Calculated properties

gaseous La(OSiMe3)3 was studied in PBE0-D3(BJ), where its interatomic distance between the central lanthanum atom and the oxygen atom of the ligand equals 2.152 Å, its IAO net atomic charge on the central lanthanum atom equals 1.30 e and its Bader charge of the central La atom equals 2.17 e. Within r²SCAN+rVV10, a single W atom on a free-standing 1H-MoS$_2$ sheet one layer thick, with one S vacancy on its upper face, stretched 6% biaxially (adatom arriving from the upper side, at its relaxed position) is found to have a QTAIM charge of W of 0.73 e, a μ_W (Hirshfeld) of 0.00 Bohr magnetons, a total magnetisation of 0 Bohr magnetons, a shortest tungsten–sulfur distance of 2.37 Å and a shortest tungsten–molybdenum distance of 2.46 Å. Within r²SCAN, a Zn atom (bonded to 4 O; 2.33 Å from the defect) at interstitial H (charge -1; as a hydroxyl; nearest metals Zn at 2.3 Å, Zn at 2.5 Å, In at 2.7 Å, In at 2.9 Å and In at 2.9 Å) in amorphous ternary oxide containing indium and zinc in a mole ratio of 2 to 1 (remark: such values missed their lab check; a learned potential made the glass; it may ionize in a larger cell; metals trap two of the electrons, and in HSE06 such forms are almost never as stable as charge +1; includes a lasting rearrangement of the glass) is found to have a C_Q(⁶⁷Zn) of 37.8 MHz and a η (EFG) of 0.25. Within DD-PBE0 on HSE06 geometries, a nearest-neighbor P$_\text{Si}$–O$_\text{N}$ pair in beta-Si$_3$N$_4$ (P6$_3$/m, no. 176) (charge -1, spin 1/2, on the N site with 3 Si at a mean 1.73 Å, about C1 symmetry, nucleus: P with 2 N at 1.74 to 1.76 Å, part of the defect and with the most spin) (remark: this charge is never the stable one; the isotropic part lacks core polarization) is found to have an isotropic hfcc a(³¹P) of 322 MHz and an anisotropic part of the ³¹P hyperfine tensor, (A∥ − a$_{iso}$)/2 of 263 MHz. Within r²SCAN+rVV10, (001)-oriented polar orthorhombic ZrO$_2$ (space group Pca2_1) between short-circuited vanadium-terminated VN(111) electrodes (8 cation planes thick, rock-salt VN strained to fit the film, abrupt single-domain model, polarization counted from cubic fluorite, at the interface that the polarization points toward) (remark: not checked against measurements; the electrode is strained by up to 5.0%) is found to have an out-of-plane separation Δz between the film's outermost cations and the electrode's terminating plane of 2.49 Å, a first-layer buckling of the electrode of 0.32 Å, a QTAIM charge per unit area on the closer half of the electrode of 1.55 e/nm², a mean QTAIM charge of the outermost O atoms in the film of -1.33 e and a maximum height of the film's O atoms above its outermost cation plane of 1.04 Å. Within HSE06 + Boltzmann transport with a constant mean free path, Laves phase CsBi$_2$ (r2SCAN-optimized geometry) (remark: not checked against measurements; without dispersion, so weakly bound layers or chains may lie too far apart) is found to have an orbital MR (B ⊥ I, Bλ = 100 T nm, three-axis average) of 3.6 %, an orbital MR (B ⊥ I, Bλ = 1000 T nm, three-axis average) of 75 %, an orbital Δρ$_∥$/ρ$_0$ averaged over three axes at Bℓ = 100 T·nm of 2.5 % and an orbital Δρ$_∥$/ρ$_0$ averaged over three axes at Bℓ = 1000 T·nm of 48 %. Within r²SCAN, heavily arsenic-doped 3C-SiC (F-43m, doping concentration 1.5×10²¹ cm⁻³, 3.12% Si-site substitution) (regularly spaced neutral dopants, constrained to the pristine r2SCAN cell, no SO coupling) (remark: the same calculation in HSE06 missed its lab check) is found to have a calculated E$_g$(doped) − E$_g$(undoped), taken between host-like band edges of -0.005 eV. Within transition-state theory on r²SCAN+rVV10, the reaction Si-O + H2O → Si-OH + H-O of one molecule with one Si-O bond in normal-density SiO$_2$ continuous random network generated by bond switching (for one representative 1.6 Å Si–O bond, attacked Si coordinated by 4 O, leaving O by 2 Si, Si–O–Si angle 156°) (remark: not checked against measurements; the glass is a bond-switching model; no tunnelling or back reaction) is found to have a base-10 logarithm of the ZPE-inclusive rate prefactor in s⁻¹ at 25 °C of 12.9, a log10 of the first-order rate constant in s⁻¹ at 400 °C for a molecule adjacent to the bond of -3.5, a log10 of the number of reactions per bond per second at 400 °C when equilibrated with the gas at 1 bar of -6.8, a base-10 logarithm of the ZPE-inclusive rate prefactor in s⁻¹ at 400 °C of 12.1, a log10 of the first-order rate constant in s⁻¹ at 900 °C for a molecule adjacent to the bond of 2.9 and a log10 of the number of reactions per bond per second at 900 °C when equilibrated with the gas at 1 bar of -1.8. Pt$_\text{Si}$ in zinc-blende Si$_{0.5}$Ge$_{0.5}$ (ordered alloy, lowest-energy configuration for each charge state) was studied in HSE06 (remark: the spin is unsure; not checked against measurements), where its V$_{rel}$ (q = -1, E$_F$ = VBM) equals 1.2 Å3, its relaxation volume in charge state -1 with the Fermi level at the conduction band minimum equals 4.0 Å3, its minimum dE_f/dε over defect orientations for biaxial tensile strain in the (001) plane, q = -1, E$_F$ at the VBM equals -127 meV/%, its largest (most positive) strain derivative of the formation energy among defect orientations, (001) biaxial tension, charge state -1, Fermi level at the valence band maximum equals 51 meV/%, its lowest slope of formation energy vs. tensile strain among defect orientations, uniaxial stress along [110], charge -1, Fermi level at the valence band maximum equals -109 meV/% and its max. dE_f/dε over orientations (uniaxial stress ∥ [110], tensile ε > 0, q = -1, E$_F$ = E$_{VBM}$) equals 25 meV/%. a (111)-stacked superlattice of perovskite-structured SrTiO$_3$ and CaZrO$_3$ (3 and 1 cation planes in turn, stress-free, space group R3) was studied in DD-PBE0 on r²SCAN+rVV10 geometries (remark: not checked against measurements), where its calculated E$_{gap}$ equals 4.2 eV. Zn on Al's site in wurtzite AlN (P63mc) (net spin 2 μB at charge +1 and 1 μB at charge 0) was studied in DD-r²SCAN, where its mass-weighted structural difference ΔQ = (Σ m$_i$ ΔR_i²)^½ between charge states +1 and 0 equals 1.53 amu^½ Å and its largest atomic displacement between the +1 and 0 charge states equals 0.15 Å. Within r²SCAN+rVV10, Pbcn-phase HfO$_2$:Ta (Ta on 12.5% of cation sites) with compensating cation vacancies on 3.12% of cation sites (0 GPa, Hf$_{27}$Ta$_4$O$_{64}$ quasirandom supercell, single configuration) is found to have an effective CN of Ta of 5.5, an average bond distance of Ta to its bonded neighbors of 1.973 Å, an effective CN of Hf of 5.8, an average bond distance of Hf to its bonded neighbors of 2.077 Å, an effective CN of O of 2.8 and an average bond distance of O to its bonded neighbors of 2.061 Å.